DFT results

## isolated neutral As–Lu diatomic system, lowest electronic state found, head-on collision, by centre-of-mass energy
scalar-relativistic MP2 results
remark: not checked against measurements
internuclear separation at closest approach for E = 1 eV: 1.875 angstrom
internuclear separation at closest approach for E = 3 eV: 1.797 angstrom
internuclear separation at closest approach for E = 10 eV: 1.627 angstrom
internuclear separation at closest approach for E = 30 eV: 1.395 angstrom
internuclear separation at closest approach for E = 100 eV: 1.129 angstrom
internuclear separation at closest approach for E = 300 eV: 0.891 angstrom

## an isolated pair of neutral Ni and Y atoms, lowest electronic state found, head-on collision, by centre-of-mass energy
scalar-relativistic MP2 results
remark: not checked against measurements; far from CCSD(T), as second order isn't enough
internuclear separation at closest approach for E = 1 eV: 1.538 angstrom
internuclear separation at closest approach for E = 3 eV: 1.492 angstrom
internuclear separation at closest approach for E = 10 eV: 1.385 angstrom